Computed values

| formula | case | functional | remark | result |
|---|---|---|---|---|
| OH-terminated amorphous SiO₂ (4.1 OH nm⁻²) | reaction O-H* + AlMe2(OiPr) → O-AlMe(OiPr)* + CH4 (AlMe2(OiPr) = isopropoxodimethylaluminium), surface cell area 1.45 nm² | rev-vdW-DF2//r2SCAN+rVV10 | r2SCAN+rVV10 missed its lab check on barriers; one patch of a glass that a learned potential made; the slab has a lower form | transition-state energy (relative to the separated reactants) -1.02 eV |
| amorphous Si₃N₄, surface groups: 4.3 NH₂/nm² + 4.3 NH/nm² | reaction N-H* + HfCl4 → N-HfCl3* + HCl at a full inhibitor layer of butyltrihydroxysilane (bound by Si(nBu)(OH)3 + NH2* → SiC4H11O3* + NH3; 3.4 per nm²), less one molecule per cell,, surface cell area 1.16 nm² | optB88-vdW//r2SCAN+rVV10 | not checked against measurements; an unconfirmed saddle; its edge-sharing tetrahedra may be unusually reactive; one patch of a glass that a learned potential made; the reference layer relaxed to a lower form; the slab has a lower form | transition-state energy (relative to the separated reactants) -0.03 eV; activation barrier (from the adsorbed state) 1.71 eV; shift of the transition-state energy by the inhibitor (inhibited less uninhibited surface, each at its best site) 1.20 eV |